Calculated properties

MnFeCo6 in Amm2, wavelength: 633, thickness: 10
functional: r2SCAN, from the optical spectrum
intraband plasma energy ħω_p: 6.66 eV

CsSnS3 in P-1, no. 2
functional: the Bethe-Salpeter equation for an X-ray absorption spectrum (on r2SCAN's bands)
remark: at one of S's 3 sites
BSE absorption cross-section at the first S K-edge peak: 0.49 Mb

LiBa2Zn in R3m
functional: r2SCAN, with independent particles
extinction coefficient κ of the film at a wavelength of 365 nm: 1.20
365 nm refractive index (RI) of the film: 0.40

Mg6Al7 in R-3m, no. 166
functional: r2SCAN meta-GGA
magnetic moment per atom: 0.00 Bohr magnetons per atom

BaAg4Te3 in Cmcm, no. 63
functional: HSEsol
calculated Eg: 0.82 eV

CuCd2GaS4 in Cm, (11-1) surface
functional: r2SCAN meta-GGA
surface energy: 0.37 J/m2

Cu3TaTe2Se2 in Cmm2, no. 35
functional: a calculation of effective masses (r2SCAN on HSE06's structure, without spin-orbit coupling)
smallest principal value of the conduction-band effective mass tensor: 0.75 m_e
electron effective mass in the heaviest direction: 1.66 m_e
electron DOS mass: 1.47 m_e
CB to CB+1 separation ΔE at the CBM k-point: 0.68 eV
minimum energy separation to the next conduction band for states near the CBM: 0.45 eV
splitting between the spin-up and spin-down conduction band minima: 0.00 eV

La4Rh3Au in Pmm2, no. 25
functional: r2SCAN meta-GGA
G-modulus: 16 GPa
elastic modulus: 45 GPa